Computed values

Crystal	Symmetry	System	Method	Result
V4InC2As	P-6m2	Cr_V (site 2 of 2), 1/16 substitution	r2SCAN	density of states N(E) averaged over approximately EF ± 0.4 eV 0.626 states/eV per atom
4Hb-TaS2	P63/mmc	Pt substituting for Ta (site 1 of 2), 1 in 12	vdW-DF-C09	density of states N(E) averaged over approximately EF ± 0.4 eV 0.492 states/eV per atom
ScPbIO6	P312	-	r2SCAN	lattice constant a 5.379 Å; c lattice constant 5.266 Å; volumetric mass density 5.978 g/cm3; nearest-neighbor distance averaged over all atoms 1.986 Å; shortest interatomic distance d_min 1.885 Å
sodium lithium neptunium oxide (Na3LiNpO5)	Cm	-	PBEsol+SOC	largest atomic spin magnetic moment 0.963 μB; magnitude of the largest atomic orbital magnetic moment 0.620 μB; enthalpy of mixing ΔH_mix from the I4/m end members Na4NpO5 and Li4NpO5 10.58 meV per atom